Calculated properties

When MgLa2O4 (space group I4/mmm, #139) (+1.6% (001) biaxial strain) is calculated with GGA-PBEsol, the energy relative to the unstrained cell is 4.943 meV/atom and the mean in-plane stress, positive in tension is 3.608 GPa. When HfPdSi (space group Pnma, #62) (under +2.25% shear between [001] and [010]) is calculated with PET-MAD-S 1.6 (machine-learned potential), the energy relative to the unstrained cell is 2.420 meV/atom and the shear stress is 2.152 GPa. When TaMo3S5Se3 (space group P3m1, #156) ((0001) biaxial strain, ε_∥ = +3%, ε_⊥ = 0) is calculated with rev-vdW-DF2, the energy relative to the unstrained cell is 23.93 meV/atom and the mean in-plane stress, positive in tension is 6.539 GPa. When Mg2SiGeO6 (space group Cm) (+3.38% shear strain between [010] and [100]) is calculated with rigid-ion Morse (force field), the energy relative to the unstrained cell is 0.710 meV/atom and the shear stress is 0.739 GPa. When c-boron arsenide (-2.4% (001) biaxial strain) is calculated with GFN1-xTB (tight binding), the energy relative to the unstrained cell is 16.17 meV/atom and the mean in-plane stress, positive in tension is -8.576 GPa. When TaW4 (space group C2/m, #12) (+2.4% (001) biaxial strain) is calculated with EAM (force field), the energy relative to the unstrained cell is 28.62 meV/atom and the mean in-plane stress, positive in tension is 11.50 GPa. We ran PET-OMAD-S+D3(BJ) (machine-learned potential) on Al2SeS (space group R3m, #160) (+1.2% (0001) biaxial strain) and found that its energy relative to the unstrained cell is 2.298 meV/atom and its mean in-plane stress, positive in tension is 1.359 GPa. We ran PET-OMat-S (machine-learned potential) on Nb3V2N5 (space group I4/mmm, #139) (-0.5% (001) biaxial strain) and found that its energy relative to the unstrained cell is 1.044 meV/atom and its mean in-plane stress, positive in tension is -3.309 GPa. We ran GFN1-xTB (tight binding) on SiGe (space group P3m1, #156) ((0001) biaxial strain, ε_∥ = +3%, ε_⊥ = 0) and found that its energy relative to the unstrained cell is 21.64 meV/atom and its mean in-plane stress, positive in tension is 4.534 GPa. We ran MACE-MPA-0 (machine-learned potential) on CdZn2O3 (space group P3m1, #156) (+2% (0001) biaxial strain) and found that its energy relative to the unstrained cell is 5.278 meV/atom and its mean in-plane stress, positive in tension is 3.004 GPa. We ran r²SCAN on Ta6NbC7 (space group Immm, #71) (-2% (010) biaxial strain) (remark: doubtful) and found that its energy relative to the unstrained cell is 25.66 meV/atom. When Zn8S2Se3Te3 (space group Pm, #6) (-3% (001) biaxial strain) is calculated with Stillinger-Weber (force field), the energy relative to the unstrained cell is 25.68 meV/atom and the mean in-plane stress, positive in tension is -5.870 GPa. We ran PBE+D3(BJ) on WS2 (tungsten disulfide) (space group P6_3/mmc, #194) ((0001) biaxial strain, ε_∥ = +4.5%, ε_⊥ = 0) and found that its energy relative to the unstrained cell is 60.90 meV/atom and its mean in-plane stress, positive in tension is 11.54 GPa. We ran MACE-MPA-0+D3(BJ) (machine-learned potential) on AuCuIn2O4 (space group C2/m, #12) (-2.4% [100] uniaxial strain) and found that its energy relative to the unstrained cell is 4.078 meV/atom and its uniaxial stress, positive in tension is -3.490 GPa. We ran rigid-ion Morse (force field) on Mg3ZnO4 (space group Pmmm, #47) (-3% [100] uniaxial strain) and found that its energy relative to the unstrained cell is 7.481 meV/atom and its uniaxial stress, positive in tension is -8.666 GPa. We ran SevenNet-0 (machine-learned potential) on Cd5S4Te (space group R3m, #160) (+0.75% [0001] uniaxial strain) and found that its energy relative to the unstrained cell is 0.260 meV/atom and its uniaxial stress, positive in tension is 0.398 GPa. We ran GGA-PBEsol on CsAg2In2As3 (space group P-4m2) (+0.75% biaxial strain in the (001) plane) and found that its energy relative to the unstrained cell is 0.491 meV/atom and its mean in-plane stress, positive in tension is 0.344 GPa. When TiSn3S4Se4 (space group C2/m) (+2.4% uniaxial strain along [001], other dimensions held) is calculated with r²SCAN, the energy relative to the unstrained cell is 3.679 meV/atom and the uniaxial stress, positive in tension is 2.058 GPa. When W2MoO9 (space group P-3m1, #164) (+0.8% [0001] uniaxial strain) is calculated with CHGNet 0.3.0 (machine-learned potential), the energy relative to the unstrained cell is 0.399 meV/atom and the uniaxial stress, positive in tension is 1.078 GPa. When α-potassium bifluoride (-1.5% [110] uniaxial strain) is calculated with MACE-MPA-0+D3(BJ) (machine-learned potential), the energy relative to the unstrained cell is 0.595 meV/atom and the uniaxial stress, positive in tension is -0.917 GPa. When WMo3 (space group P4/mmm) (+0.75% biaxial strain in the (001) plane) is calculated with EAM (force field), the energy relative to the unstrained cell is 2.893 meV/atom and the mean in-plane stress, positive in tension is 3.900 GPa. When Cs2PtI6 (space group Fm-3m) (+1.6% biaxial strain in the (111) plane) is calculated with DFT-LDA, the energy relative to the unstrained cell is 2.666 meV/atom and the mean in-plane stress, positive in tension is 0.698 GPa. We ran GGA-PBEsol on TiSiO4 (titanium orthosilicate) (space group P2, #3) ([010] axis strained by -3.6%, remaining dimensions unchanged) and found that its energy relative to the unstrained cell is 7.376 meV/atom and its uniaxial stress, positive in tension is -3.419 GPa. We ran r²SCAN on CdZnSi2O6 (space group R3, #146) (+4.5% (0001) biaxial strain) and found that its energy relative to the unstrained cell is 57.38 meV/atom and its mean in-plane stress, positive in tension is 20.05 GPa. We ran PET-MAD-S 1.6 (machine-learned potential) on LiCrRu2 (space group Fm-3m, #225) (+0.5% (001) biaxial strain) and found that its energy relative to the unstrained cell is 0.718 meV/atom and its mean in-plane stress, positive in tension is 1.959 GPa. We ran EAM (force field) on PtCu3Al8 (space group C222, #21) ((100) biaxial strain, ε_∥ = -3%, ε_⊥ = 0) and found that its energy relative to the unstrained cell is 15.53 meV/atom and its mean in-plane stress, positive in tension is -5.393 GPa. We ran SevenNet-0 (machine-learned potential) on Zr4ZnGeC2 (space group P-6m2) (+2.4% uniaxial strain along [11-20], other dimensions held) and found that its energy relative to the unstrained cell is 5.389 meV/atom and its uniaxial stress, positive in tension is 4.150 GPa. We ran GFN1-xTB (tight binding) on Al4SbP3 (space group P-43m, #215) (-1% [001] uniaxial strain) and found that its energy relative to the unstrained cell is 0.386 meV/atom and its uniaxial stress, positive in tension is -0.557 GPa. When Sn8S3Se3Te2 (space group Pm, #6) (+1.5% [100] uniaxial strain) is calculated with rev-vdW-DF2, the energy relative to the unstrained cell is 0.385 meV/atom and the uniaxial stress, positive in tension is 0.316 GPa. We ran SevenNet-l3i5 (machine-learned potential) on HfZrO4 (HZO) (space group Pc, #7) (+1.5% (100) biaxial strain) and found that its energy relative to the unstrained cell is 5.315 meV/atom and its mean in-plane stress, positive in tension is 4.622 GPa. We ran PET-OMAD-S (machine-learned potential) on HfTiGe2 (space group Pmma, #51) ((001) biaxial strain, ε_∥ = +3%, ε_⊥ = 0) and found that its energy relative to the unstrained cell is 29.74 meV/atom and its mean in-plane stress, positive in tension is 8.591 GPa. We ran DFT-LDA on Ge3N4 (space group P31c) (-0.5% biaxial strain in the (0001) plane) and found that its energy relative to the unstrained cell is 0.638 meV/atom and its mean in-plane stress, positive in tension is -1.840 GPa.